DFT results

the aqueous cleavage of the Si-Ge bond of Si(GeH3)2(OH)-GeH3 (a cluster model of SiGe) by OH⁻, 3 further explicit waters, etchant at 1 mol/L, associative path
functional: r2SCAN-D4/SMD//B3LYP-D4
remark: this method missed its lab check; the change with temperature is unreliable; ωB97M-V's barriers for Ge and SiGe are far above those from measured etch rates
log10 k (Eyring, per bond, k in s⁻¹, 80 °C, 1 M etchant): 3.8

amorphous In-Ga-Zn-O (In:Ga:Zn = 1:1:2), Ga atom (neighbours O at 1.83, 1.85, 1.85 and 1.90 Å; nearest metal Ga at 3.02 Å), melt-quench model no. 5, without defects
functional: HSE06 ΔSCF on r2SCAN geometries
remark: not checked against measurements; a learned potential made the glass
EB(Ga 2p) − ⟨EB(Ga 2p, defect-free film)⟩: 0.20 eV

one Cs atom on free-standing pristine monolayer 1T-HfSe2, at the transition state for passing through
functional: r2SCAN+rVV10
remark: the spin state depends on the k-mesh
Hirshfeld-partitioned spin magnetization on Cs: 0.00 Bohr magnetons
total magnetic moment: 1 Bohr magnetons

hydrogen at the (0001)/(0001) ruthenium–titanium coincidence interface, energetically preferred interstitial position, 1.01 nm² per solute atom, surface-cell ratio 16:13, rotation angle 13.9°, 2.2% and 2.2% strain applied to Ti
functional: DFT (r2SCAN)
remark: not checked against measurements; an idealized interface, with no sites tried inside the Ti
energy change on moving the solute from an interstitial site in bulk Ru to the segregation site: -1.08 eV

a single Cu adatom at a close-packed step, with Ag in every second site of its edge, of Cu(100)
functional: RPBE
remark: the same calculation in r2SCAN+rVV10 missed its lab check on metal adatoms; the adatom is metastable, as it's lower once it enters or rearranges the surface; the added element's arrangement is assumed
E_ads at the step foot (vs. free atom, negative = bound): -2.853 eV

(001) TiO2/SiO2 SL (anatase), 2 and 2 cation planes in turn, stress-free, space group P21/m, the ideal anatase cell's axes a ≤ b, single domain at 0 K and fixed strain
functional: r2SCAN+rVV10 with PBEsol's Born charges and ε∞
remark: this method missed its lab check
avg. static dielectric constant κ: 14.2
static permittivity ε⊥ perpendicular to the layers: 10.6
zero-frequency relative permittivity along a: 16.6
static κ along the b axis: 15.4
static relative permittivity along the c axis: 10.7

wurtzite aluminum nitride, Sn_Al, defect charge -1, conc. 1E20 cm-3, w/o free-carrier scattering, directional avg.
functional: HSE06 (partly with r2SCAN force constants) + T-matrix and Boltzmann transport
remark: the same calculation in r2SCAN missed its lab check on dopants that give free carriers; the defect's scattering is probably a little low
phonon thermal conductivity kph at 300 K for a Casimir length of 20 nm: 26.2 W m-1 K-1
phonon thermal conductivity kph at 300 K for a Casimir length of 100 nm: 49.1 W m-1 K-1
phonon thermal conductivity kph at 300 K for a Casimir length of 1000 nm: 68.0 W m-1 K-1

SO2 on α-cristobalite SiO2(101) with 4.9 single silanols per nm², molecularly adsorbed at 0.61 per nm²
functional: rev-vdW-DF2//r2SCAN+rVV10
remark: the same calculation in r2SCAN+rVV10 missed its lab check
adsorption energy (negative if bound): -0.48 eV

melt-quenched amorphous InGaZnO4 (quench rate 3 K/ps), Zn atom (neighbours O at 1.89, 1.91, 1.98 and 2.09 Å; nearest metal Zn at 2.68 Å), melt-quench model no. 2, without defects
functional: HSE06 ΔSCF on r2SCAN geometries
remark: not checked against measurements; a learned potential made the glass
EB(Zn 2p) − ⟨EB(Zn 2p, defect-free film)⟩: -0.49 eV

HCl adsorbed on fluorinated α-Al2O3(0001), with 5.1 terminal F and 5.1 bridging F per nm², coverage 0.73 per nm², intact
functional: r2SCAN+rVV10
net QTAIM charge of the adsorbate: 0.00 e
shift in the local vacuum level above the surface upon adsorption: -0.52 eV

Au (Fm-3m), Al on Au's site
functional: DFT (PBEsol)
remark: this method missed its lab check
formation energy relative to the unstrained crystal at -1.5% hydrostatic volume strain: -35 meV
formation energy relative to the unstrained crystal at +1.5% hydrostatic volume strain: 31 meV
formation energy shift under -2% in-plane biaxial strain on (111): -79 meV
formation energy shift under +2% in-plane biaxial strain on (111): -19 meV
ΔE^f (σ ∥ [100], ε = -1%): -7 meV
ΔE^f (σ ∥ [100], ε = +1%): -3 meV

the gas-phase dissociation ZrCpMe3 → ZrCpMe2 + CH3
functional: PBE0-D3(BJ)//ωB97X-D3(BJ)
remark: not checked against measurements
bond dissociation energy D_0: 2.99 eV